First-principles data

Q: What does r2SCAN+U give for PaUO₄ (I4₁/amd)?
A: The electric field gradient V_zz at O is 0.68 ×10²¹ V/m², the electric field gradient asymmetry η at the oxygen nucleus is 0.92, the abs(C_Q) for O is 0.419 MHz and the highest NQR transition frequency for O is 0.112 MHz.

Q: What does r2SCAN give for Ca2Pd2Ag (Immm)?
A: The electric field gradient V_zz at Ca is -1.84 ×10²¹ V/m², the electric field gradient asymmetry η at the calcium nucleus is 0.97, the abs(C_Q) for Ca is 1.82 MHz, the highest NQR transition frequency for Ca is 0.350 MHz, the electric field gradient V_zz at Ag is 10.6 ×10²¹ V/m² and the electric field gradient asymmetry η at the silver nucleus is 0.87.

Q: What does r2SCAN give for Sc₃Ru₃Ge₂As (P6̄2m)?
A: The electric field gradient V_zz at As is -1.98 ×10²¹ V/m², the electric field gradient asymmetry η at the arsenic nucleus is 0.00, the abs(C_Q) for As is 14.9 MHz and the highest NQR transition frequency for As is 7.46 MHz.

Task: estimate the r2SCAN+rVV10 result for Pb2HgCrO6 (P-1).
Answer: electric field gradient V_zz at Cr -1.33 ×10²¹ V/m², electric field gradient asymmetry η at the chromium nucleus 0.38, abs(C_Q) for Cr 4.83 MHz and highest NQR transition frequency for Cr 2.47 MHz

Task: estimate the r2SCAN+rVV10 result for InGaBi (P2₁/m).
Answer: electric field gradient V_zz at In -4.75 ×10²¹ V/m², electric field gradient asymmetry η at the indium nucleus 0.33, abs(C_Q) for In 88.7 MHz, highest NQR transition frequency for In 14.7 MHz, electric field gradient V_zz at Ga -3.95 ×10²¹ V/m² and electric field gradient asymmetry η at the gallium nucleus 0.88

Task: estimate the r2SCAN result for V₂Zn₃ (I4/mmm).
Answer: electric field gradient V_zz at V -0.76 ×10²¹ V/m², electric field gradient asymmetry η at the vanadium nucleus 0.15, abs(C_Q) for V 0.950 MHz and highest NQR transition frequency for V 0.203 MHz

Task: estimate the r2SCAN result for Rb₂MoO₄ (Pnma).
Answer: electric field gradient V_zz at Mo -1.71 ×10²¹ V/m², electric field gradient asymmetry η at the molybdenum nucleus 0.81, abs(C_Q) for Mo 0.907 MHz and highest NQR transition frequency for Mo 0.247 MHz

Task: estimate the r2SCAN+U result for Sr2PuCl8 (C2/m).
Answer: electric field gradient V_zz at Sr -3.01 ×10²¹ V/m², electric field gradient asymmetry η at the strontium nucleus 0.99, abs(C_Q) for Sr 22.2 MHz and highest NQR transition frequency for Sr 3.38 MHz

Task: estimate the r2SCAN+rVV10 result for C16H18CdN12O2S2 (P-1).
Answer: electric field gradient V_zz at S 21.3 ×10²¹ V/m², electric field gradient asymmetry η at the sulfur nucleus 0.06, abs(C_Q) for S 35.8 MHz and highest NQR transition frequency for S 17.9 MHz

Q: What does r2SCAN give for ScMgZr₂ (P4mm)?
A: The electric field gradient V_zz at Sc is 0.93 ×10²¹ V/m², the electric field gradient asymmetry η at the scandium nucleus is 0.00, the abs(C_Q) for Sc is 4.95 MHz, the highest NQR transition frequency for Sc is 1.06 MHz, the electric field gradient V_zz at Mg is -0.47 ×10²¹ V/m² and the electric field gradient asymmetry η at the magnesium nucleus is 0.00.

Q: What does r2SCAN+rVV10 give for CaAuScTe3 (P21/m)?
A: The electric field gradient V_zz at Ca is -1.09 ×10²¹ V/m², the electric field gradient asymmetry η at the calcium nucleus is 0.80, the abs(C_Q) for Ca is 1.07 MHz, the highest NQR transition frequency for Ca is 0.214 MHz, the electric field gradient V_zz at Sc is 0.94 ×10²¹ V/m² and the electric field gradient asymmetry η at the scandium nucleus is 0.96.

Q: What does r2SCAN give for Ti4Co3Cu (Pmmm)?
A: The electric field gradient V_zz at Cu is 0.31 ×10²¹ V/m², the electric field gradient asymmetry η at the copper nucleus is 0.56, the abs(C_Q) for Cu is 1.62 MHz and the highest NQR transition frequency for Cu is 0.853 MHz.